Relaxed structures from a DFT study of a free-standing 0.44 nm diameter [001] nanowire of Al3Hf (I4/mmm); D022 structure, 8 atoms per repeat

They can include metastable forms, forms that only their symmetry keeps from distorting, and reference structures, such as a clean host or a free molecule. Many lattices were held, and may come from another functional.

A wire (6 Al and 2 Hf atoms), relaxed in PBEsol:
8
Lattice="8.849 0 0 0 13.8 0 0 -6.9 11.9512" pbc="T F F"
Al 2.22 2.688 4.483
Al 3.336 4.898 5.233
Hf 0.339 4.444 5.472
Al 6.011 4.429 5.477
Hf 4.108 2.456 6.48
Al 7.285 2.471 6.474
Al 1.111 2.002 6.719
Al 2.227 4.213 7.467

A wire (6 Al and 2 Hf atoms), relaxed in PBEsol:
8
Lattice="8.849 0 0 0 13.8 0 0 -6.9 11.9512" pbc="T F F"
Al 2.212 2.536 5.061
Al 6.637 2.536 5.061
Hf 0 4.345 5.081
Al 4.424 4.372 5.054
Al 0 2.528 6.898
Hf 4.424 2.555 6.871
Al 2.212 4.364 6.89
Al 6.637 4.364 6.89

A wire (6 Al and 2 Hf atoms), relaxed in r2SCAN:
8
Lattice="8.849 0 0 0 13.8 0 0 -6.9 11.9512" pbc="T F F"
Al 2.221 2.685 4.479
Al 3.335 4.881 5.242
Hf 0.354 4.448 5.468
Al 6.017 4.418 5.482
Hf 4.093 2.452 6.483
Al 7.279 2.483 6.468
Al 1.112 2.018 6.709
Al 2.226 4.215 7.473

A wire (6 Al and 2 Hf atoms, net moment 1.1 μB), relaxed in r2SCAN:
8
Lattice="8.849 0 0 0 13.8 0 0 -6.9 11.9512" pbc="T F F"
Al 2.222 2.693 4.493
Al 3.365 4.878 5.246
Hf 0.317 4.437 5.473
Al 6.059 4.455 5.463
Al 7.238 2.445 6.488
Hf 4.13 2.463 6.478
Al 1.082 2.022 6.706
Al 2.225 4.207 7.458
